Calculated properties

r2SCAN+rVV10 predicts that a 2-atom Cu cluster on Si(100)-(2×1), with one Cl on each dimer atom (lowest heaped or upright form) (remark: an atom lies within the surface) has a total Bader charge of the cluster of 0.08 e and a cluster/support interaction energy with the isolated cluster kept at its adsorbed geometry (positive for attraction) of 3.00 eV.
ωB97M-V/SMD//B3LYP-D4 predicts that the aqueous GeH₂F-SiH₃ + HF₂⁻ reaction (Ge–Si cleavage, SiGe cluster model) (3 further explicit waters, etchant at 1 mol/L, associative path) (remark: this method missed its lab check; no saddle was found, so a constrained structure stands in for it) has a ΔG at 25 °C from the separated reactants to the first transition state (Ge–F bond formation with hydrogen transfer) of 30.5 kJ mol⁻¹ and a relative free energy of TS2 at 25 °C (Ge-Si cleavage, separated reactants taken as zero) of 150.2 kJ mol⁻¹.
r2SCAN+rVV10 predicts that a Si dangling bond (backed by two Si and one Ge, a centre of the Pb family) near the interface of SiO2 on Si0.75Ge0.25(001) strained to Si (0.9 Å into the Si0.75Ge0.25 from interface 1, total charge 0, reaction: Si-H + H2S → Si-SH + H2) (remark: one path at one site in one model; the products have a lower arrangement; not checked against measurements) has a barrier height for the reverse reaction of 1.04 eV.
RPBE//rev-vdW-DF2 predicts that adsorbed AlH(CH₃)₂ on the Al-terminated (001) surface of θ-CuAl₂ with a hexafluoroacetylacetonate (hfac) precoverage of 2.2 per nm² (1.83 nm² cell, hfac: hexafluoroacetylacetonate) (remark: the same calculation in rev-vdW-DF2 missed its lab check on clean surfaces; the layer rearranges into a lower form than its reference; the search may have missed a lower arrangement of the layer) has an adsorption energy E_ads (negative = bound) of -0.34 eV.
harmonic transition-state theory on rev-vdW-DF2 gives the dissociation of adsorbed CH₂CH(CH₂)O into adsorbed CH₂CHCH₂ and O on Ir(100) (remark: this method missed its lab check on barriers) a base-10 logarithm of the forward reaction rate constant in s⁻¹ at 200 °C of 7.5, a base-10 logarithm of the forward reaction rate constant in s⁻¹ at 300 °C of 8.6, a base-10 logarithm of the forward reaction rate constant in s⁻¹ at 400 °C of 9.4 and a log10 of the reverse rate constant in s⁻¹ at 300 °C, per site at unit coverages of 5.1.
r²SCAN gives a C-on-O substitution paired with a Hf-on-Ga substitution in beta-gallium oxide (No. 12) (charge -1, on the Ga site with 6 O at 1.94 to 2.08 Å and the O site with 4 Ga at 1.87 to 2.08 Å) a net atomic charge from Bader analysis for one O atom 2.2 Å from the center of the defect of -1.31 e, a net atomic charge from Bader analysis for one Ga atom 2.3 Å from the center of the defect of 1.81 e, a net atomic charge from Bader analysis for one O atom 2.3 Å from the center of the defect of -1.34 e, a net atomic charge from Bader analysis for one Ga atom 2.4 Å from the center of the defect of 1.76 e, a net atomic charge from Bader analysis for one O atom 2.4 Å from the center of the defect of -1.32 e and a net atomic charge from Bader analysis for one O atom 2.5 Å from the center of the defect of -1.33 e.
rev-vdW-DF2 gives the band of the S-H stretch of SH bonded to Ge and Hf (one mode per cell) at the reacting site after the step S-H* + HfCl4 → S-HfCl3* + HCl on Ge(100)-(2×1) surface made up of H–Ge–Ge–SH dimers with all SH groups on one side of the row (1.3 nm² cell) (remark: the product may have lower forms) a harmonic frequency of 2530 1/cm.
PBEsol ΔSCF on r2SCAN+rVV10 geometries gives a Zr atom (in C6H16N2Zr; bonded to 2 N, and to 2 O of the surface) of the adsorbed product of the step O-H* + O-Zr(NEtMe)3* → (O)2Zr(NEtMe)2* + HNEtMe (earlier: Zr(NEtMe)4 binds at O-H and loses NEtMe as HNEtMe) on non-crystalline SiO₂ carrying 4.1 OH per nm² of surface (coverage 0.69 per nm²) (remark: its lab check passed, but had no case like this; one small patch, and a learned potential made the glass; the surface is metastable, as it has a lower form; its calibration, in a metal, may not carry over; the product may have lower forms; less sure for a transition metal in a compound) a BE(Zr 3d5/2) relative to E_vac of the surface prior to adsorption (single-line experimental calibration) of 186.35 eV.
LDA + Kubo-Greenwood on PBEsol geometries gives S randomly substituted for Rh in rhodium (Rh) (No. 225) (12.0 per 100 lattice sites, atoms at rest, averaged over directions) (remark: many defects may have changed form on relaxing; not fully relaxed) a residual resistivity ρ0 of 48.8 micro-ohm cm and a residual resistivity per unit defect concentration of 4.1 μΩ cm per % of sites.
r2SCAN-D4//ωB97X-D3(BJ) predicts that the gas-phase dissociative ionization e⁻ + Pt(OH)(Me-amd) → Pt(Me-amd) + OH⁺ + 2 e⁻ (Me-amd: N,N'-dimethylacetamidinato) (remark: not checked against measurements) has a reaction threshold energy from thermochemistry at 0 K of 17.35 eV.
RPBE//rev-vdW-DF2 gives the reaction MoCp2Cl2* → MoCp2Cl* + Cl* on Mo(110) precovered with 1.7 (Cp) per nm² (1.75 nm² cell) (remark: an adsorbed state may be short-lived; the path may rise further; only an estimate, as no saddle converged; further bonds break past the saddle) an activation energy from the adsorbed reactant of 0.58 eV.
LAK on r2SCAN geometries predicts that an O atom (bonded to 2 Ga and 2 Zn; 2.94 Å from the defect) at interstitial H (charge +1; as a hydroxyl; nearest metals Zn at 2.4 Å, In at 2.7 Å, In at 2.8 Å, Zn at 2.9 Å and Ga at 3.2 Å) in amorphous 1:4:1 indium-gallium-zinc oxide (remark: such values missed their lab check; a learned potential made the glass) has a C_Q (e²qQ/h) of ¹⁷O of -3.30 MHz.
HSE06 + one-dimensional multiphonon theory gives an As-on-Si substitution paired with a H interstitial in 4H-silicon carbide (on the quasi-cubic site of Si, net spin 1 μB at charge +1 and 0 μB at charge 0, in a metastable form at charge +1) (remark: one charge is never the lowest (negative U); other routes probably dominate; such values missed their lab check badly, and real capture can be far faster) an electron capture cross-section σn at 300 K via direct multiphonon emission, defect charge q = +1 before capture of 9.7e-23 cm², an electron capture cross-section σn at 150 K via direct multiphonon emission, defect charge q = +1 before capture of 6.2e-23 cm², an electron capture cross-section σn at 450 K via direct multiphonon emission, defect charge q = +1 before capture of 3.7e-22 cm², an electron trapping coefficient at 300 K via direct multiphonon emission, trap charge state +1 prior to capture of 1.9e-15 cm³/s and a thermal activation energy of σn near 300 K, electron capture at q = +1 of 0.06 eV.
r²SCAN predicts that the substitutional Si-Ti pair (both on Cu sites) in copper (Cu) (No. 225) (108-site supercell) has a Si–Ti distance in the lowest-energy configuration found of 2.63 Å.
r2SCAN ΔSCF on r2SCAN+rVV10 geometries gives a surface Zr atom (bonded to 6 O, and to I of the adsorbate; 1.4 Å below the adsorbate-free surface's top heavy atom; one of 4 alike) beside intact adsorbed HfI4 on clean m-ZrO₂(-111) (coverage 0.75 per nm²) (remark: its lab check passed, but had no case like this; its calibration, in a metal, may not carry over; less sure for a transition metal in a compound) a BE(Zr 3d5/2) relative to E_vac of the surface prior to adsorption (single-line experimental calibration) of 186.52 eV.
HSE gives C on O's site in HfO2 (Pca21) (on the O site with 4 Hf neighbours at a mean 2.18 Å, net spin 0 μB at charge +2 and 1 μB at charge +1, in a metastable form at charge +2) a (+2/+1) thermodynamic transition level above the valence band edge of 2.66 eV and a (+2/+1) thermodynamic transition level below the conduction band edge of 3.43 eV.
r2SCAN with semicore states predicts that an In atom (bonded to 6 O at 2.16 to 2.39 Å) in indium zinc oxide (amorphous, 5 In per 1 Zn) (defect-free, quenched sample 4) (remark: such values missed their lab check, which had only other elements; a learned potential made the glass) has a nuclear quadrupole interaction constant C_Q(¹¹⁵In) of 171 MHz.
rev-vdW-DF2 gives oxygen loss from adsorbed MoOI (MoOI* → MoI* + O*) on the Mo/Si-terminated (110) slab of tetragonal MoSi₂ (remark: this method puts whole depositions too far uphill) a ΔE_rxn (species adsorbed separately) of 0.77 eV.
r2SCAN ΔSCF predicts that a C-on-P substitution paired with a C-on-P substitution in indium phosphide (InP) (charge +2, atom: In with 1 C at 2.32 Å, 2 P at 2.62 Å and 1 In at 3.05 Å, 1.9 Å from the defect) (remark: such values missed their lab check, which had only other elements; one k-point can split like atoms by about 0.3 eV) has an In 3d binding energy shift with respect to the pristine bulk of 0.56 eV, an initial-state contribution to the In 3d core-level shift relative to the perfect crystal of 0.64 eV and a screening contribution to the In 3d binding-energy shift with respect to the pristine crystal of -0.08 eV.
PBE0-D3(BJ)/SMD//B3LYP-D4 gives the aqueous cleavage of the Si-Si bond of SiF3-SiH(SiH3)2 (a cluster model of silicon) by OH⁻ (3 further explicit waters, etchant at 1 mol/L, associative path) (remark: this method missed its lab check; in ωB97M-V/SMD it lies below a neighboring minimum, so is no barrier from that side) a Gibbs energy ΔG of transition state 3 (hydrogen transfer step) with respect to infinitely separated reactants at 25 °C of -34.1 kJ mol⁻¹ and a ΔG(isolated reactants → H-transfer TS4) at 25 °C of -26.3 kJ mol⁻¹.
r²SCAN gives an O atom (bonded to 2 In and 2 Zn; 3.94 Å from the defect) (the lower in shift of 2 such) at an O vacancy holding two H (charge +2; as one H on metal and a hydroxyl; the missing O was bonded to 2 In and 2 Zn; nearest metals In at 2.1 Å, Zn at 2.1 Å, Zn at 2.4 Å, In at 2.8 Å and Zn at 3.0 Å) in indium zinc oxide (amorphous, 1 In per 2 Zn) (remark: not checked against measurements; a learned potential made the glass; without the cell's charged background, about 0.2 eV higher per unit of positive charge; with the core hole its sign may differ) an initial-state contribution to the O 1s binding energy shift from the average over O atoms in the defect-free film of -0.26 eV and an initial-state chemical shift of the O 1s XPS binding energy from the same atom's defect-free value of 0.12 eV.
HSE gives interstitial O in amorphous InGaZnO4 of low density (5.53 g/cm³) (at a site where it rests at charge 0 as a peroxide ion, with O bonded to Zn at 1.89 Å, In at 2.10 Å, and O bonded to Ga at 1.88 Å, Zn at 2.13 Å, Fermi level at the conduction band minimum, against ½O2) (remark: a learned potential made the glass; not checked against measurements, and a related check on crystals missed; one site in one model) a charged-state formation energy (q = -2) of -1.05 eV.
r²SCAN gives Ga_Al near the a-Al₂O₃/a-In₃GaZn₂O₈ interface (4.4 Å into the amorphous Al2O3 from interface 2, at a site bonded to 5 O) (remark: one site in one model; shallow levels aren't counted) a lowest-formation-energy charge state across the whole amorphous In₃GaZn₂O₈ band gap of 0.00 e.
r2SCAN+rVV10 gives the IrO₂/o-Hf₀.₅Zr₀.₅O₂/IrO₂ stack in short circuit ((001)-oriented Pca2_1 film, O-terminated (100) electrodes) (8 cation planes thick, ordered alloy, rutile IrO2 strained to fit the film, abrupt single-domain model, polarization counted from cubic fluorite, with 1 O removed for each outermost cation at its top interface, polarized away from the top interface) (remark: not checked against measurements; an electrode reconstructed) an out-of-plane internal field E_int in the film (positive if parallel to the polarization) of -5.0 MV/cm.